Calculated properties

According to r2SCAN+rVV10, substitutional Cr on the Mo site (Cr_Mo) (site 1 of 3) in ordered W0.25Mo0.75S1.5Te0.5 (P3m1) (substituted fraction x = 1/9) has a lattice constant a of 3.251 Å, a lattice constant c of 25.78 Å, a mean distance from the doped site to its 6 nearest neighbours of 2.344 Å and a change in volume per atom of -0.742 %. At the DFT-r2SCAN level, MoFe4Pt (F-43m) (remark: doubtful) shows a lattice constant a of 6.743 Å. According to DFT-r2SCAN, substitutional Bi on the Sn site (Bi_Sn) in ordered Rh2ZnSn0.5Si0.5 (P4/mmm) (substituted fraction x = 1/4) has a lattice constant a of 4.128 Å, a lattice constant c of 6.595 Å, a mean distance from the doped site to its 14 nearest neighbours of 2.910 Å and a change in volume per atom of 1.126 %. At the DFT-r2SCAN level, wurtzite ZnS (P63mc) shows a lattice constant a of 3.806 Å and a lattice constant c of 6.244 Å. Experimentally, it has a = 3.82, c = 6.26 Å (wurtzite, 300 K). At the DFT-r2SCAN level, MoN (Pm-3m) shows a lattice constant a of 4.094 Å. According to DFT-r2SCAN, Mg substituting for Fe in bcc Fe (Im-3m) (1 in 32) has a lattice constant a of 2.878 Å, a mean distance from the doped site to its 8 nearest neighbours of 2.551 Å and a change in volume per atom of 1.142 %. At the DFT-r2SCAN level, substitutional Si on the Ga site (Si_Ga) (5-fold site) in SrPtGa3 (C2/c) (substituted fraction x = 1/18) shows a lattice constant a of 6.328 Å, a lattice constant b of 10.46 Å, a lattice constant c of 6.045 Å, a mean distance from the doped site to its 5 nearest neighbours of 2.568 Å and a change in volume per atom of -0.537 %. At the DFT-PBEsol level, Zn substituting for In (site 2 of 4) in AuInSn (Cm) (1 in 12) shows a lattice constant a of 8.017 Å, a lattice constant b of 4.626 Å, a lattice constant c of 15.64 Å, a mean distance from the doped site to its 4 nearest neighbours of 2.769 Å and a change in volume per atom of -0.922 %. At the DFT-r2SCAN level, TaW2Mo4 (I4mm) shows a lattice constant a of 3.171 Å and a lattice constant c of 22.28 Å. According to DFT-r2SCAN, Sb substituting for Bi in Pd3Bi2S2 (I213) (1 in 8) has a lattice constant a of 8.376 Å, a mean distance from the doped site to its 3 nearest neighbours of 2.699 Å and a change in volume per atom of -0.543 %. At the DFT-PBEsol level, Co substituting for Fe (site 1 of 2) in YbFe2 (P63/mmc) (4.17% Co) shows a lattice constant a of 4.956 Å, a lattice constant c of 8.106 Å, a mean distance from the doped site to its 6 nearest neighbours of 2.489 Å and a change in volume per atom of 0.229 %. At the DFT-r2SCAN level, Co3PdNi2 (P3m1) shows a lattice constant a of 2.540 Å, a lattice constant c of 12.35 Å, a density of 9.638 g/cm³, a mean distance to the nearest neighbour of 2.466 Å and a shortest distance between two atoms of 2.429 Å.